Within r2SCAN+D3(BJ)-ATM, the neutral point defect H_i in InYSe3 [P3m1, trigonal] (35-atom supercell, elemental reference states) (remark: doubtful: it includes the strain energy of another functional's geometry) is found to have a defect formation energy of 1.1 eV.
Within DFT-HSE06, P substituting for Sb in ZnSiSb2 [I-42d] (1 in 32) is found to have a theoretical widest gap in the density of states around EF of 1.123 eV and a theoretical occupied-unoccupied gap of 1.123 eV.